Simulation summary

Measurements on Cu2SO4 (Fddd) find a formation enthalpy of -179.6 kcal/mol (298 K). r2SCAN+D4 gives orthorhombic dicopper sulfate [No. 70] a ΔH_f of -0.99 eV atom⁻¹. r2SCAN+rVV10 predicts that cubic O1 Ra3 Sb1 [No. 221] has a net magnetization of 0.00 Bohr magnetons per atom. r²SCAN gives rhombohedral Cu7 S8 Zn4 [No. 160] a volume per atom of 16.9 Å³ per atom. r2SCAN+rVV10 gives rhombohedral H1 K1 Te1 [No. 160] a mass density of 3.09 g/cm^3, an energy relative to the most stable decomposition products of 52 meV per atom and a cohesive energy of 2.54 eV atom⁻¹. r2SCAN+rVV10 gives rhombohedral Cl6 Lu1 Tb1 [No. 148] a mass density of 4.23 g/cm^3 and an energy relative to the most stable decomposition products of 27 meV per atom. VASP (PBEsol) predicts that ZnO doped to 10^15 cm⁻³ with lithium, grown at 1000 °C in 10^0 bar of hydrogen with the anion chemical potential a fraction 0.8 of the way from the anion-poor to the anion-rich limit, and subsequently annealed at 800 °C (remark: hydrogen from H2 or its compound with the anion, whichever gives it the lower chemical potential) has an acceptor ionization energy of 0.234 eV. r2SCAN+rVV10 predicts that tetragonal Cs2 F4 Pt1 [No. 123] has a volume per atom of 23.6 Å³ per atom. HSE06, with the vacuum from r2SCAN+rVV10 predicts that the (001) surface of ZrNBr [Pmmn] has an ionization energy (HSE06) of 7.14 eV and an E_vac − E_CBM (HSE06, most stable face) of 4.26 eV. r²SCAN predicts that orthorhombic La1 Pd1 [No. 62] has a volume per atom of 25.5 Å³ per atom. TASK gives Ba2YTaO6 [Fm-3m] a calculated energy difference ΔE_g between the smallest direct and fundamental band gaps in TASK of 0.00 eV. VASP (HSE06 single points, Freysoldt) predicts that La–V_O pair (threefold O site) in HfO2 at Δμ(O) = −3 eV has a trap depth E_t for the first electron of 1.97 eV, a structural relaxation energy associated with the first electron of 1.05 eV, a correlation energy (U) of 0.985 eV and a binding energy (BE) of 1.15 eV. r2SCAN+rVV10 gives hexagonal H6 Ra2 Ru1 [No. 186] a net magnetization of 0.00 Bohr magnetons per atom.